Computed values

Within SCAN+rVV10, a (10-10)-oriented hexagonal CsH surface (P63/mmc, hexagonal) (7.4 Å film) (remark: doubtful) is found to have a computed direct band gap of 2.127 eV. When CsH (Fm-3m) is measured, the band gap is 4.4 eV (at zero pressure).
Within HSE06, a Ta substitutional on Mo (next to 2 Mo, 8 Pt and 2 W) in monoclinic WMoPt2 (Pm, monoclinic) (1 in 8) is found to have a density of electronic states g(E) within roughly 0.4 eV on either side of the Fermi level of 0.558 states/eV per atom.
Within LDA, a (101)-oriented tetragonal Ti5Sb3 surface (I4/mcm, tetragonal) (12.0 Å film) is found to have a density of electronic states g(E) within roughly 0.2 eV on either side of the Fermi level of 1.097 states/eV per atom.
tetragonal Ba5AuAg4 (P4/mmm, tetragonal) was studied in r2SCAN, where its length of lattice vector a equals 4.072 angstrom and its c-axis length equals 20.23 angstrom.
triclinic SiSTe (P-1, triclinic) was studied in rev-vdW-DF2, where its length of lattice vector a equals 6.668 angstrom, its b equals 7.386 angstrom and its c-axis length equals 7.651 angstrom.
tetragonal ZnGeAs2 (P-4m2, tetragonal) was studied in LDA, where its density of electronic states g(E) within roughly 0.4 eV on either side of the Fermi level equals 0.089 states/eV per atom.
Within HSE06, neutral O in an interstitial position in monoclinic Li2CrCl4 (C2/c, monoclinic) (28-atom cell, from the pure elements) (remark: not the ground state; doubtful: it includes the strain energy of another functional's geometry) is found to have an E_form of 0.48 eV.
Within r²SCAN+SOC, the neutral Pt vacancy (4-fold site) in hexagonal LaPt6Ge3Si (P-6m2, hexagonal) (33-atom cell, from the pure elements) (remark: doubtful: it includes the strain energy of another functional's geometry) is found to have an E_form of 0.91 eV.
The neutral Si vacancy (site 4 of 5) in monoclinic Si5C7 (Pm, monoclinic) (24-atom cell, Si-rich) was studied in r2SCAN, where its E_form equals 3.01 eV.
Within PBEsol, Mn substituting for Mo in ZrMoZn4 (F-43m) (1 in 4) is found to have a substitution energy E_sub of 0.29 eV.
Within WC, a Co substitutional on Mg in ilmenite-type MgSiO3 (1 in 8) is found to have a total spin magnetic moment of the cell of 3 μ_B and a largest single-site spin moment (m_max) of 2.573 μ_B.
Within HSE06, a neutral native C interstitial in orthorhombic Si15C (Cmm2, orthorhombic) (32-atom cell, Si-rich) (remark: doubtful: it includes the strain energy of another functional's geometry) is found to have an E_form of 1.50 eV.
The (100) surface of TiMn2Ga3 (Cmmm) (5.7 Å film) was studied in r2SCAN (remark: doubtful), where its electron work function equals 4.24 eV.
rhombohedral Zr2WTi2C5 (R3m, rhombohedral) was studied in PBEsol, where its density of electronic states g(E) within roughly 0.4 eV on either side of the Fermi level equals 0.264 states/eV per atom.
Within SevenNet-0 (machine-learned potential), neutral antisite La on the Ga sublattice (12-fold site) in monoclinic Mg2La3Ga9 (C2/m, monoclinic) (28-atom cell, from the pure elements) is found to have an E_form of 0.34 eV.
A film, in (0001) orientation, of Ti4Al3 (about 11 Å thick) was studied in HSE06, where its density of electronic states g(E) within roughly 0.2 eV on either side of the Fermi level equals 0.563 states/eV per atom.